| Crystal | Case | Method | Remark | Result |
|---|---|---|---|---|
| bare Cu(111) slab | reaction [C8H17S]* + Ru(tmm)(CO)3 → [C8H17S]Ru(tmm)(CO)2* + CO (Ru(tmm)(CO)3 = tricarbonyl(trimethylenemethane)ruthenium) at a full inhibitor layer of 1-octanethiol (bound by OctSH → C8H17S* + ½ H2; 6.1 per nm²), less one molecule per cell,, in-plane cell area 1.48 nm², pressure of the gas 10 Pa | transition-state theory on r2SCAN+rVV10 | not checked against measurements; a structure isn't fully relaxed; from a constrained structure, not a true saddle; other bonds change too; the final products' energy is unknown; with estimated vibrations | log10 of the net rate per site in s⁻¹, ignoring competing reactions (150 °C) -33.1; log10 of the net rate per site in s⁻¹, ignoring competing reactions (250 °C) -27.0; log10 of the net rate per site in s⁻¹, ignoring competing reactions (350 °C) -22.8 |
| amorphous HfO2 with 6.7 OH per 100 Å² of surface | reaction [C7H7N]H* + Hf(NMe2)4 → [C7H7N]Hf(NMe2)3* + HNMe2 (Hf(NMe2)4 = tetrakis(dimethylamido)hafnium) at a full inhibitor layer of p-toluidine (bound by toluidine + OH* → C7H8N* + H2O; 4.2 per nm²), in-plane cell area 1.19 nm², pressure of the gas 10 Pa | transition-state theory on optB88-vdW//r2SCAN+rVV10 | not checked against measurements; from a constrained structure, not a true saddle; one patch of a glass that a learned potential made; the final products' energy is unknown; with estimated vibrations | log10 of the net rate per site in s⁻¹, ignoring competing reactions (150 °C) -54.3; log10 of the net rate per site in s⁻¹, ignoring competing reactions (250 °C) -45.4; log10 of the net rate per site in s⁻¹, ignoring competing reactions (350 °C) -39.3 |
| α-cristobalite SiO2(101) surface with 4.9 Si-H groups per nm² | reaction Ru(PhEt)(Et-chd) → RuC16H22(H)* (in which its Ru-C bond parts, with what it took from the surface in brackets; Ru(PhEt)(Et-chd) = (1-ethyl-1,4-cyclohexadiene)(ethylbenzene)ruthenium), in-plane cell area 1.63 nm², pressure of the gas 10 Pa | transition-state theory on r2SCAN+rVV10 | this method missed its lab check on sticking probabilities; a lower path may exist; the product can fall back, so it assumes a further step that takes 1 s; with estimated vibrations | log10 of the net rate per site in s⁻¹, ignoring competing reactions (150 °C) -12.7; log10 of the net rate per site in s⁻¹, ignoring competing reactions (250 °C) -10.4; log10 of the net rate per site in s⁻¹, ignoring competing reactions (350 °C) -9.6; log10 of the net rate per site in s⁻¹, ignoring competing reactions (450 °C) -10.0 |
| adsorbate-free (010) face of NiSi (Miller indices referred to the Pnma cell with b shortest) | reaction Ru(EtCp)2 → Ru(EtCp)* + EtCp* (Ru(EtCp)2 = bis(ethylcyclopentadienyl)ruthenium) at a full inhibitor layer of butanethiol (bound by BuSH → C4H9S* + H*; 4.4 per nm²), in-plane cell area 1.13 nm², pressure of the gas 10 Pa | transition-state theory on optB88-vdW//r2SCAN+rVV10 | not checked against measurements; a structure isn't fully relaxed; a surface atom is drawn up, over an unknown barrier; from a constrained structure, not a true saddle; other bonds change too; the final products' energy is unknown; the inhibitors move aside, over an unknown barrier; the slab has a lower form; with estimated vibrations | log10 of the net rate per site in s⁻¹, ignoring competing reactions (150 °C) -63.8; log10 of the net rate per site in s⁻¹, ignoring competing reactions (250 °C) -51.9; log10 of the net rate per site in s⁻¹, ignoring competing reactions (350 °C) -43.8 |
| clean TiN(100) surface | reaction HfCl4 → HfCl3* + Cl* at a full inhibitor layer of pyridine (bound by pyridine → C5H4N* + ½ H2; 4.5 per nm²), in-plane cell area 1.78 nm², pressure of the gas 10 Pa | transition-state theory on r2SCAN+rVV10 | not checked against measurements; from a constrained structure, not a true saddle; other bonds change too; the inhibitors move aside, over an unknown barrier; the product can fall back, so it assumes a further step that takes 1 s; the top may be a constrained point on the way into the layer; the top may be too high; with estimated vibrations | log10 of the net rate per site in s⁻¹, ignoring competing reactions (150 °C) -14.1 |
| W(110), with half a layer of O in threefold hollows (2×1) | reaction [C2H6N]* + Ru(EtCp)2 → EtCp* + [C2H6N]Ru(EtCp) (Ru(EtCp)2 = bis(ethylcyclopentadienyl)ruthenium) at a full inhibitor layer of (dimethylamino)trimethylsilane (bound by SiMe3(NMe2) → SiC3H9* + C2H6N*; 1.2 per nm²), 1.70 nm² cell, gas at 10 Pa | transition-state theory on rev-vdW-DF2//r2SCAN+rVV10 | not checked against measurements; an inhibitor lifts off the surface, over an unknown barrier; from a constrained structure, not a true saddle; the final products' energy is unknown; with estimated vibrations | log10 of the net rate per site in s⁻¹, ignoring competing reactions (150 °C) -35.4; log10 of the net rate per site in s⁻¹, ignoring competing reactions (250 °C) -28.9; log10 of the net rate per site in s⁻¹, ignoring competing reactions (350 °C) -24.3 |
| bare Mo(110) slab | reaction [C4H9S]* + ZnEt2 → Et* + [C4H9S]ZnEt (ZnEt2 = diethylzinc) at a full inhibitor layer of butanethiol (bound by BuSH → C4H9S* + ½ H2; 5.9 per nm²), in-plane cell area 1.54 nm², pressure of the gas 10 Pa | transition-state theory on optB88-vdW//r2SCAN+rVV10 | not checked against measurements; from a constrained structure, not a true saddle; the products lie above the transition state; the top may be a constrained point on the way into the layer; with estimated vibrations | log10 of the net rate per site in s⁻¹, ignoring competing reactions (150 °C) -30.7; log10 of the net rate per site in s⁻¹, ignoring competing reactions (250 °C) -24.0; log10 of the net rate per site in s⁻¹, ignoring competing reactions (350 °C) -19.4 |
| hydroxylated wurtzite ZnO(0001), with 5.6 bridging OH per nm² | reaction SiMe3(NMe2) → SiMe3* + NMe2* (SiMe3(NMe2) = (dimethylamino)trimethylsilane), 1.08 nm² cell, gas at 10 Pa | transition-state theory on optB88-vdW//r2SCAN+rVV10 | r2SCAN+rVV10 missed its lab check on sticking probabilities; a lower path may exist; an unconfirmed saddle; includes a rearrangement of the surface; other bonds change too; the polar slab has an unscreened field; the product can fall back, so it assumes a further step that takes 1 s; the saddle may be that of another motion; with estimated vibrations | log10 of the net rate per site in s⁻¹, ignoring competing reactions (150 °C) -0.2; log10 of the net rate per site in s⁻¹, ignoring competing reactions (250 °C) -0.8 |